Calculated properties

According to PBE+D3(BJ), rhombohedral Sc4 Te3 (R-3m) has a formation energy of -0.9 eV per atom.
According to PET-OMat-S (machine-learned potential), tetragonal Al2 Ga4 N8 Sb1 Y1 (I-4m2) (remark: without LO-TO splitting) has a highest zone-center phonon of 665 cm⁻¹.